Simulation summary

wurtzite GaN, N-site vacancy complexed with a Sc-on-Ga substitution (V_N–Sc_Ga), net charge -1, S = 1 spin state, roughly Cs-symmetric
functional: PBEsol on HSE06 geometries
remark: the ground state is unsure
total net spin on gallium atoms: 0.92 electrons
total net spin on nitrogen atoms: 0.63 electrons
total net spin on scandium atoms: 0.45 electrons